[SevenNet-0 (machine-learned potential)] Ca3Mg2NbO6 in C2: volume = 12.1 Å³/atom